Simulation summary

Compound  Space group  System  Functional  Remark  Result
α-Ge  -  As–vacancy pair (E center), net spin 0 μB at charge -1 and 1 μB at charge -2  DD-r²SCAN  the spin is unsure; depends on the cell's size  charge-state transition level (−2/−1) referenced to the VBM 0.36 eV; charge-state transition level (−2/−1) under the CBM 0.34 eV
TaN  P-6m2  free-standing 1.56 nm diameter [2-1-10] nanowire, 52 atoms per repeat, as Ta26N26  DFT (r2SCAN)  this method missed its lab check on elements' work functions; magnetic here, unlike the bulk, perhaps spuriously  work function Φ 4.53 eV
rock-salt ZnO co-doped with 25 at.% Na and 25 at.% Y (cation basis)  -  stress-free, one quasi-random Zn24Na12Y12O48 cell  DFT-PBEsol  not checked against measurements  unit-cell edge length a 4.544 Å
zinc blende GaAs  -  Ga vacancy paired with As-site N, in its lowest form at each charge  DD-r²SCAN  -  lowest principal value of the defect elastic dipole, q = -3, Fermi energy at the valence-band maximum (expansion positive) -17.1 eV; intermediate principal double-force moment of the defect (elastic dipole, positive = expansive), charge -3, Fermi level at the top of the valence band -17.1 eV; maximum eigenvalue of the elastic dipole tensor Pij for q = -3 and EF = E_VBM (positive = expansive) -9.3 eV
an extra Zr atom in hydrogenated amorphous silicon nitride (SiN:H) with 20% H  -  charge +1, Fermi level at mid-gap, mean over cells' lowest sites  r²SCAN+rVV10 on r²SCAN geometries  not checked against measurements; the glass is a bond-switching model; the guest binds to a flaw of the glass in some cells  E_sol (ref. bulk Zr) -0.25 eV; E_sol vs. isolated Zr atom -6.20 eV
wurtzite AlN with Mg on 16.7% of the cation sites and Hf on 16.7% of the cation sites  -  (0001) film at -3% biaxial strain, one quasi-random Al32Mg8Hf8N48 cell, uniform polarization reversal through the layered hexagonal structure  r²SCAN+rVV10  -  mean anion shift relative to the cation sublattice 1.269 Å; path-averaged Z* per anion -2.91 e
NbN  P-6m2, no. 187  O trapped at a vacancy of N, O next to 6 Nb and 2 N, including the vacancy's formation, O taken from H2O with release of H2, removed N referred to the pure element  r²SCAN+rVV10 on rescaled r²SCAN geometries  not checked against measurements  solution energy without ZPE correction 1.13 eV; impurity solution energy after r2SCAN zero-point correction 0.91 eV
m-HfO2  -  Cu interstitial defect paired with O-site S, charge +2, spin 1/2, on the O site with 3 Hf at a mean 2.08 Å, about C1 symmetry, nucleus: Hf with 7 O at 2.04 to 2.20 Å, 3.0 Å from the atom with the most spin  hybrid DFT (HSE06)  hardly checked against measurements for such a metal; the isotropic part lacks core polarization  principal component of A(¹⁷⁷Hf) with the smallest absolute value -2.91 MHz; principal component of A(¹⁷⁷Hf) with the second-largest magnitude -3.64 MHz; largest-magnitude principal value of the ¹⁷⁷Hf hyperfine tensor -3.84 MHz
(V_N + F) near the interface of polar-oriented Al0.25Ga0.75N with overlying SiO2  -  1.3 Å into the Al0.25Ga0.75N from interface 1, the metal face, (0001), of Al0.25Ga0.75N against SiO2  hybrid DFT (HSE06)  one site in one model; the defect moves or rebonds away from this site  total spin moment in charge state +2 0.00 Bohr magnetons; d(F–Al), shortest bond of the F atom, q = +2 1.843 Å; q_IAO(F), charge state +2 -0.48 e
gaseous MgI  -  name: magnesium monoiodide  binary-encounter-Bethe (BEB) theory on G0W0 levels//ωB97X-D3(BJ)  not checked against measurements  total electron-impact ionization cross section Q_ion(50 eV) 9.80 Å²; total electron-impact ionization cross section Q_ion(70 eV) 9.20 Å²; total electron-impact ionization cross section Q_ion(100 eV) 8.10 Å²; total electron-impact ionization cross section Q_ion(200 eV) 5.60 Å²; total electron-impact ionization cross section Q_ion(500 eV) 2.96 Å²; total electron-impact ionization cross section Q_ion(1000 eV) 1.72 Å²
gas-phase abstraction Ir(EtCp)(CO)2 + O → Ir(cyclo[C(CHCH3)CHCHCHCH])(CO)2 + OH  -  -  PW6B95-D3(BJ)//ωB97X-D3(BJ)  the same calculation in ωB97M-V missed its lab check on activation energies  enthalpic barrier at 298 K from infinitely separated reactants along the triplet reaction path -42.1 kJ/mol
β-Si3N4(0001) surface terminated with 6.0 NH2 and 6.0 NH per nm²  -  band of the N-H stretch of weakly hydrogen-bonded NH bonded to two Si (one mode per cell) at the reacting site before the step N-H* + Ru(EtCp)(dmpd) → N-Ru(EtCp)* + Hdmpd (dmpd = 2,4-dimethylpentadienyl), 1.5 nm² cell  r²SCAN+rVV10  such values missed their lab check in r2SCAN+rVV10; rough for a hydrogen-bonded group  0→1 transition wavenumber (Morse oscillator estimate) 3222 cm^-1